Q: What does r²SCAN+rVV10 give for the (100) surface of Al5N3As2 (I-4m2) (7.1 Å film) (remark: doubtful: it includes the strain energy of another functional's geometry)?
A: The specific surface energy is 1.16 J/m2.